Compound, Space group, Theory, Result
BiCuHfS4, Imma, r²SCAN, "hole effective mass along [001] 0.49 mₑ; mh* along b 0.90 mₑ; a-axis hole mass mh,a 1.1 mₑ"
Cu2HfSeS2, C2/m, r²SCAN, mh* along b 0.62 mₑ; m*h (18° off [101]) 1.8 mₑ; hole effective mass at 31° from the c axis 42 mₑ
Zn2(SO3)(SO4), P-1, r²SCAN, m*h (10° off [1−10]) 7.4 mₑ; m*h (6° off [110]) 14 mₑ; hole effective mass at 12° from the normal to the ab plane 21 mₑ
LiAcO(TeO3), P2_1/m, r²SCAN, m*h (2° off [101]) 0.57 mₑ; m*h (12° off [10−1]) 12 mₑ; mh* along b 14 mₑ